We ran DFT-r2SCAN on CuAgBr2 [P4/mmm] (remark: doubtful: the cell and its end members may not have kept one structure) and found that its energy of mixing from AgBr and CuBr in the Fm-3m structure is 45.60 meV/atom.
We ran DFT-r2SCAN on cubic Cu₃AgBr₄ [Pm3̄m] (remark: doubtful: the cell and its end members may not have kept one structure) and found that its energy of mixing from AgBr and CuBr in the Fm-3m structure is 38.54 meV/atom.